First-principles data

CoNiW2 in Pmmm, #47
functional: MACE-MPA-0 (machine-learned potential)
formation energy from the elements: 0.05 eV per atom

Al2GaInO8Zn2 in C2/m, #12
functional: DFT (LDA)
excess enthalpy over a mechanical mixture of Imma ZnInAlO4 and Imma ZnGaAlO4: 6.334 meV/atom